First-principles data

Calculations on HfS4Sn in C2/c, no. 15 with rVV10 yield an effective mass of electrons of 0.68 m_0.
With optB86b-vdW, we obtain for ScIn2Ga2N5 in Cm an effective mass of electrons of 0.19 m_0.
Calculations on SnSiS3 in R3c with AK13 (remark: doubtful) yield an effective mass of electrons of 1.07 m_0.
Calculations on In2MgO6Si in I4/m, no. 87 with r²SCAN yield an effective mass of electrons of 0.25 m_0.
Calculations on an ultrathin sheet of ordered Sn0.5Ge0.5S0.5Te0.5 in Pm, no. 6 (1-layer) with r²SCAN yield an effective mass of electrons of 0.20 m_0.
Calculations on an ultrathin sheet of H2ILa in R-3m, no. 166 (2L) with r2SCAN+rVV10 yield an effective mass of electrons of 1.34 m_0.
With WC, we obtain for Be2Zn5Hg3Te10 in Pm an effective mass of electrons of 0.06 m_0.
Calculations on Cd4S5SeZn2 in P1, no. 1 with AM05 yield an effective mass of electrons of 0.13 m_0.